DFT results

[rev-vdW-DF2] hydroxylated wurtzite ZnO(0001) slab carrying 5.6 bridging OH groups per square nanometer, band of the bend of OH bonded to three Zn (the higher in wavenumber of 2 such; 9 modes per cell), cell covering 1.1 square nanometres (remark: such values missed their lab check in r2SCAN+rVV10; the slab has an unscreened polarization field): intensity-weighted centroid of the harmonic frequencies = 584 cm^-1
[RPBE//r2SCAN+rVV10] bulk HfF4 (space group C2/c), etch reaction HfF4(s) + 3 HCOOH(g) → HfF(HCOO)3(g) + 3 HF(g) (remark: only r2SCAN+rVV10 has a lab check's verdict): total reaction energy per atom removed = 1.67 eV
[DFT-PBEsol] β-Si₃N₄(0001) functionalized with NH₂ at 6.0/nm² and NH at 6.0/nm², band of the C-O stretch of CO bonded to Mo (the higher in wavenumber of 2 such; one mode per cell) at the reacting site after the step Mo(CO)6 → Mo(CO)5* + CO, cell covering 1.5 square nanometres (remark: such values missed their lab check in r2SCAN+rVV10; the product may have lower forms): harmonic vibrational frequency = 2083 cm^-1
[rev-vdW-DF2] elementary step MoO₂F* → MoO₂* + F* on Si-covered Mo(110) with 16.9 preadsorbed Si atoms per nm², 1.12 nm² of surface per periodic cell (remark: this method missed its lab check on clean surfaces' barriers; the surface itself rearranges; the layer rearranges into a higher form than its reference, and a lower one may exist; an adsorbed state may be short-lived; the barrier may be too high, as the path starts above the reactants' lowest state): activation energy from the adsorbed reactant = 0.65 eV
[DFT-PBEsol] a single Rh adatom at an A step (with a square microfacet), with Cu in every second site of its edge, of Rh(111) (remark: the added element's arrangement is assumed): d(Rh)_min at the bottom of the step = 2.50 angstrom, QTAIM charge at the foot of the step = -0.04 e, magnitude of the Hirshfeld-partitioned spin moment at the step foot = 0.00 μ_B
[ωB97M-V//ωB97X-D3(BJ)] gaseous SiF4(NH3), name: amminetetrafluorosilicon: adiabatic minus vertical energy of the cation (relaxed cation is a loose complex of fragments) = -2.72 eV
[HSE06-D3(BJ)//r2SCAN+rVV10] a-Al₂O₃ slab with 7.2 surface OH per nm², reaction C6H6N* + H2 → aniline + H* at a full inhibitor layer of aniline (bound by aniline + OH* → C6H6N* + H2O; 4.5 per nm²), cell footprint 1.11 nm² (remark: r2SCAN+rVV10 missed its lab check on layers' densities and losses; one patch of a glass that a learned potential made; the slab has a lower form): ΔE‡ (from the adsorbed state) = 1.74 eV, transition-state energy referenced to the reactants at infinite separation = 1.67 eV, reaction energy to the adsorbed products, relative to the separated reactants = 0.97 eV, overall reaction energy, separated reactants to separated products = 1.52 eV, desorption energy of the gaseous by-product = 0.55 eV
[transition-state theory on r2SCAN+rVV10] Ru (101̄0), bare, (dimethylamino)trimethylsilane adsorbed, cell footprint 0.92 nm² (remark: r2SCAN+rVV10's magnetism here may be an artefact): Arrhenius E_des for intact molecular desorption at 250 °C = 1.82 eV, log10 of the pre-exponential for desorption of the adsorbed molecule without reaction, in s⁻¹, at 250 °C = 19.0, common logarithm of k_des in s⁻¹ for the molecularly adsorbed species leaving intact at 150 °C = -2.7, common logarithm of k_des in s⁻¹ for the molecularly adsorbed species leaving intact at 250 °C = 1.5, common logarithm of k_des in s⁻¹ for the molecularly adsorbed species leaving intact at 350 °C = 4.3, common logarithm of k_des in s⁻¹ for the molecularly adsorbed species leaving intact at 450 °C = 6.3
[optB88-vdW//rev-vdW-DF2] the reaction Hf(NH2)Cl3* → HfCl3* + NH2* on Hf/N-terminated HfN(100) (remark: the same calculation in rev-vdW-DF2 missed its lab check; the program warned about an electronic state): activation energy from the adsorbed reactant = 1.52 eV
[PBE0-D3(BJ)//ωB97X-D3(BJ)] the gas-phase dissociative ionization e⁻ + ZnH(OEt) → ZnH⁺ + OEt + 2 e⁻ (remark: not checked against measurements; a structure keeps a stray imaginary mode): thermochemical threshold at 0 K = 11.40 eV
[B2GP-PLYP-D3(BJ)//ωB97X-D3(BJ)] the gas-phase dissociation HfCl4(OMe2) → HfCl4 + Me2O (remark: not checked against measurements): energy required to break the bond at T = 0 K = 0.83 eV
[DD-r2SCAN] hexagonal GaN, interstitial F (Fᵢ), total magnetization (μB): 0 for q = +1, 1 for q = 0 (remark: one charge is never the lowest (negative U); one vibration describes it poorly; from an extrapolated curve; such barriers missed their lab check, and real ones can be far lower): classical electron capture barrier at charge +1 from the configuration coordinate diagram = 0.04 eV